First-principles data

formula & symmetry & method & result \\
\hline
Ca3N2 & R-3c & DFT-PBEsol & lowest optical phonon at the zone centre (negative if imaginary) 147.4 cm⁻¹; mean lattice thermal conductivity at 300 K 6.908 W/(m K); lattice thermal conductivity across the c axis at 300 K 6.516 W/(m K); lattice thermal conductivity along the c axis at 300 K 7.693 W/(m K); mean lattice thermal conductivity at 300 K with a single isotope of each element 6.981 W/(m K) \\
rhombohedral AlSc2Ga2N5 & R3m, no. 160 & DFT (r2SCAN) & lowest optical phonon at the zone centre (negative if imaginary) 102.6 cm⁻¹ \\
LaPtGe3 & I4mm & DFT-PBEsol & lowest optical phonon at the zone centre (negative if imaginary) 78.05 cm⁻¹ \\
cubic Pt6Mg2B & Fm-3m, no. 225 & DFT-PBEsol & lowest optical phonon at the zone centre (negative if imaginary) 54.84 cm⁻¹; electron-phonon coupling constant λ 0.220; electrons' mean free path at 300 K 8.398 nm \\